{"formula": "CuAu-ordered copper indium sulfide", "case": "vanadium-on-copper substitution", "xc": "r²SCAN with HSE06 band edges", "remark": "further charges may be stable", "emission width at 300 K (hole capture at charge +1) [eV]": 0.30}
{"formula": "tetragonal zircon bismuth vanadate", "sg": "I41/amd", "case": "interstitial bismuth", "xc": "r²SCAN with HSE06 band edges", "remark": "further charges may be stable", "zero phonon line (hole capture at charge +2) [eV]": 3.09, "relaxation energy (hole capture at charge +2) [eV]": 1.20, "mean phonon energy (hole capture at charge +2) [meV]": 67, "lower bound on the Huang Rhys factor (hole capture at charge +2)": 17.8, "classical barrier to nonradiative capture (hole capture at charge +2) [eV]": 0.75, "emission peak if radiative (hole capture at charge +2) [eV]": 1.90}